{"compound": "InGaZnO₄ in a low-density amorphous state at 5.53 g/cm³", "system": "O atom (bonded to 1 In, 1 Ga and 1 Zn; 3.87 Å from the defect) at interstitial H (charge -1; as H on metal; nearest metals In at 1.7 Å, Ga at 2.9 Å, In at 2.9 Å, Ga at 3.4 Å and Ga at 3.5 Å)", "method": "HSE06 on r2SCAN geometries", "remark": "such values missed their lab check; a learned potential made the glass; usually not the lowest form at this charge; includes a lasting rearrangement of the glass", "quadrupole coupling C_Q of ¹⁷O [MHz]": 4.37}